DFT results

Compound & Case & Theory & Remark & E_seg relative to the most stable site in bulk Ru (negative if bound) [eV] \\
\hline
interstitial C at the asymmetric 53° grain boundary (12 -10 -2 3)/(-4 -6 10 13) in hcp Ru & site ranked 104 of 123 from the most stable by a learned potential, 0.77 solute atoms per nm² & PBEsol & not checked against measurements & 0.26 \\